DFT results

PET-OMAD-S (machine-learned potential) run on Cd₃ZnTe₄ (space group #26), neutral missing tellurium atom (site 4 of 4), 32-atom supercell, referenced to the pure elements finished: E_f = 2.64 eV
PET-OMat-S (machine-learned potential) run on Li₂MgRuO₄ (space group #10), neutral antisite lithium on the ruthenium sublattice, 32-atom supercell, referenced to the pure elements finished: E_f = -1.36 eV
vdW-DF-cx run on HfRh₂Ga (space group #123), neutral interstitial nitrogen atom, 32-atom supercell, referenced to the pure elements (remark: doubtful: it includes the strain energy of another functional's geometry) finished: E_f = -0.19 eV
HSE06+D3(BJ) run on HfZrSSe₃ (space group #10), neutral missing zirconium atom (next to 2 S and 4 Se), 24-atom supercell, referenced to the pure elements (remark: doubtful: it includes the strain energy of another functional's geometry) finished: E_f = 7.85 eV